DFT results

triclinic MoCs$_2$As$_2$O$_9$ (P$\bar{1}$); r2SCAN; first-neighbor distance r(As–O): 1.64 Å; first-neighbor distance r(Mo–O): 1.71 Å; first-neighbor distance r(Cs–O): 2.99 Å